Simulation summary

With optB86b-vdW on r²SCAN geometries, we obtain for vacancy-mediated chromium diffusion in Ti5Si3 (P6_3/mcm, no. 193) (occupying the Ti lattice site, associated with a missing Ti atom) a magnetic moment of Cr (at the transition state) of 2.47 μB.

With RPBE on r²SCAN geometries, we obtain for the Cr_Mo defect in Mo2C (Pbcn, no. 60) a magnetic moment of Cr of 1.16 μB.

With PBEsol on r²SCAN geometries, we obtain for Cr migration by the vacancy mechanism in HfB2 (P6/mmm) (on Hf's site, paired with a vacancy of Hf) a magnetic moment of Cr (at the transition state) of 0.46 μB.

Calculations on Cr on Co's site in CoSi2 (Fm-3m) with optB86b-vdW on r²SCAN geometries yield a magnetic moment of Cr of 1.31 μB.

Calculations on the Cr_W defect in W2C (P-31m, no. 162) with optB86b-vdW on r²SCAN geometries yield a magnetic moment of Cr of 1.27 μB.